Simulation summary

Task: estimate the r²SCAN result for SrSnN₂ (space group I4̄2d).
Answer: formation energy from the elements -0.49 eV atom⁻¹

Q: What does r²SCAN give for Ho3ReB7 (space group Cmcm)?
A: The formation energy from the elements is -0.71 eV atom⁻¹.